With PBEsol+D3(BJ)-ATM, we obtain for AlBGaN3 [Imm2] an electron effective mass of 0.42 mₑ.
Calculations on MgZnCd2S2Se2 [Pm] with r2SCAN+rVV10 yield an electron effective mass of 0.16 mₑ.
Calculations on CaSr4Te5 [I4/mmm] with DFT (PBEsol) (remark: doubtful) yield an electron effective mass of 0.33 mₑ.
Calculations on Cd2GaLiS4 [I-42m] with HSE03 yield an electron effective mass of 0.23 mₑ.
Calculations on CdMgO4V [Cm] with OFR2 (remark: doubtful) yield an electron effective mass of 1.51 mₑ.
With r2SCAN meta-GGA, we obtain for AgBaLaS2Se [Cmcm] an electron effective mass of 0.94 mₑ.
With MS0, we obtain for Br3Cs2K [P-3m1] an electron effective mass of 0.41 mₑ.
With mBJ, we obtain for Ga3In3N8Sc2 [P3m1] an electron effective mass of 0.31 mₑ.
Calculations on BaCl4I4Sr3 [I4mm] with r2SCAN+SOC (remark: doubtful) yield an electron effective mass of 0.56 mₑ.
With r2SCAN meta-GGA, we obtain for Ca4S2SeTe [Pmmm] (remark: doubtful) an electron effective mass of 0.38 mₑ.
Calculations on B3NP2 [P3m1] with MVS yield an electron effective mass of 0.49 mₑ.
Calculations on PbGe2F6 [C2/m] with DFT (PBEsol) yield an electron effective mass of 0.77 mₑ.